Simulation summary

Q: What does PBEsol+DMFT give for orthorhombic Sc₃RhIr₂Ge₃ (#38)?
A: The largest lasting moment of a d shell in the paramagnet is 0.000 μB, the largest instantaneous moment of a d shell is 1.191 μB and the mass enhancement of the quasiparticles is 1.015.